First-principles data

Formula, Symmetry, System, Method, Volume per atom [Å³ per atom]
tetragonal HfPdAg, I4mm, -, PBEsol, 17.1
trigonal Ta2SnS2Se4, P3m1, -, vdW-DF2, 25.8
monoclinic Sr2PbB3P3O15, C2, under uniaxial strain of +3% in the [100] direction, PET-OMat-S (machine-learned potential), 12.3
IrAuCu4, Pmmm, -, vdW-DF3-opt1, 13.0
tetragonal MgScAl6, P4/mmm, (001) in-plane biaxial strain of +0.5%, rev-vdW-DF2, 17.5
AgCu2I4, P-42m, +1% biaxial strain in the (110) plane, r²SCAN, 32.9
ZnCrF6, R-3, -, HISS, 12.8
rhombohedral MgCd3S2Se2, R3m, -, r²SCAN, 21.0